Calculated properties

C11b Ge2Mo, -1.5% uniaxial strain along [100] / GGA-PBEsol / near-Fermi-level density of states (DOS, window half-width ≈ 0.2 eV): 0.249 states/eV per atom / mean magnitude of the group velocity on the Fermi surface: 4.041 10⁵ m/s / E(ε) − E(0): 3.104 meV per atom / σ (uniaxial, tension positive): -4.329 GPa
CoNi4Pd3 [Cmmm] / r²SCAN / near-Fermi-level density of states (DOS, window half-width ≈ 0.2 eV): 1.009 states/eV per atom / spin polarization ratio near the Fermi energy: -72.73 % / max. atomic spin moment ms: 2.167 μB